At the DFT-r2SCAN level, a substitutional chromium impurity at the gallium site in CuAu-ordered AlGaAs2 in P-4m2, no. 115 (an ordered alloy) shows a nearest-neighbour Cr–As distance, charge state -2 of 2.50 Å and an off-centre displacement of the Cr atom at charge -2 of 0.02 Å.